According to DD-PBE0, substitutional Cl on the O site in amorphous In-Ga-O (In:Ga = 2:1) (fourfold O site in the pristine host with Ga at 1.90 Å and In at 2.14, 2.20 and 2.43 Å, EF = EC, ½Cl₂ and ½O₂ as references) (remark: a learned potential made the glass; not checked against measurements; one site in one model) has a defect formation energy, q = +1 of 2.67 eV.